r2SCAN+rVV10 gives tetragonal RbNaNi2Rh2AlSi3 in P4mm a ρ_calc of 4.94 g/cm3, a cohesive energy of 4.61 eV atom⁻¹ and a N(EF) of 0.447 per eV per atom.

r2SCAN gives triclinic LiCu5Mg3Zn4Al4Se16(010) in P1 a γ_surf of 0.46 J/m2.

r2SCAN+rVV10 predicts that BaLaPd2 in Pmmn has a net spin moment of 0.00 μB/atom.

r2SCAN predicts that the (010) surface of CdSc4Hf(AsO4)6 in C2 has a γ_surf of 0.70 J/m2.

RPBE gives tetragonal Ti5AlGeSi8(001) in I4_1/a a DFT (RPBE) adsorption energy for N* of -0.71 eV.

r2SCAN gives cubic silver iridium oxide AgIrO3(110) in F-43m (slab: large) an E_ads of H2O (r2SCAN) of -0.99 eV, an E_ads of NH3 (r2SCAN) of -1.63 eV and an E_ads(H2O) − E_ads(NH3) (r2SCAN) of 0.64 eV.

r2SCAN predicts that Ta19Nb4Bi2 in P4/mmm has a formation energy from the elements of 0.00 eV atom⁻¹.

HSE06 gives tetragonal SrNiSi4O10 in P4/ncc a calculated VBM–CBM gap of 3.65 eV.

r2SCAN+rVV10 gives clinopyroxene magnesium metagermanate a splitting between the lowest and next conduction bands at the conduction band minimum of 2.23 eV, a closest approach in energy of the top valence band to the next lower band around the VBM of 0.44 eV, a hole effective mass in the lightest direction of 0.91 m0, a hole effective mass in the heaviest direction of 7.49 m0, a splitting between the spin-up and spin-down valence band maxima of 0.00 eV and an energy separation to the next band at the valence band maximum of 0.60 eV.

HSE06+D3 gives monoclinic NaLiCdGeS4 in Pc a calculated smallest direct band-gap energy Eg,dir of 3.37 eV, a calculated fundamental gap including spin–orbit effects of 3.37 eV, a ρ_calc of 3.22 g/cm3 and an energy relative to competing phases of 26 meV per atom.

r2SCAN gives tetragonal Be5Sb2Te4 in I4_1/amd a K0 of 58 GPa.

r2SCAN+rVV10 gives hexagonal ordered Ba1.5Sr1.5BiN(21-30) in P6_3/mmc (remark: may be polar) a γ_surf of 0.80 J/m2.

r2SCAN gives hexagonal Ni3Pt6InSn2Sb6 in P-62m a ρ_calc of 11.58 g/cm3, an energy relative to competing phases of 16 meV per atom, a cohesive energy of 4.47 eV atom⁻¹ and a N(EF) of 0.44 per eV per atom.

r2SCAN gives triclinic strontium lead copper sulfide Sr3Pb4Cu2S8 in P-1 a formation energy from the elements of -1.20 eV atom⁻¹.

r2SCAN+rVV10 gives tetragonal ordered HgGe0.5Si0.5P2 in I-42m a formation energy from the elements of 0.02 eV atom⁻¹.

r2SCAN+U+rVV10 predicts that trigonal magnesium nickel fluoride MgNi2F6 in P-31m has a shear elastic modulus of 51 GPa and a Young's modulus of 133 GPa.

r2SCAN predicts that tetragonal RbBa3Hf3O8ClF2 in P4/nmm has a calculated smallest direct band-gap energy Eg,dir of 4.33 eV.

HSE06+D3 predicts that tetragonal ordered In0.25Ga0.25Al0.5Sb in I-42m has a cell volume per atom of 29.2 Å^3/atom.

r2SCAN gives ZnWN2 in R3m a net spin moment of 0.00 μB/atom.

r2SCANh gives hexagonal Ca6Cu6BiSbP4 in P-6 a ρ_calc of 4.88 g/cm3 and an energy relative to competing phases of 48 meV per atom.

r2SCAN predicts that monoclinic zirconium germanide Zr5Ge2(11-1) in C2/c has a vacuum work function of 3.58 eV.

r2SCAN+rVV10 predicts that monoclinic scandium(III) sulfide in P2_1/m has a shear elastic modulus of 29 GPa and a Young's modulus of 73 GPa.

r2SCAN predicts that orthorhombic lithium copper silicide LiCu3Si in Cmcm has a formation energy from the elements of -0.15 eV atom⁻¹.

r2SCAN predicts that tetragonal intermetallic W7Mn2Pt3 in P4/mmm has a calculated VBM–CBM gap of 0.00 eV.